Calculated properties

compound, space group, functional, formation energy [eV/atom]
monoclinic NaY2CoO6 (sodium yttrium cobalt oxide), P2_1/c, DFT (PBE), -2.25